Simulation summary

ScTiIrNi in F-43m, (110) surface plane, film thickness 10.9 Å; DFT-PBEsol; surface energy 1.64 J/m2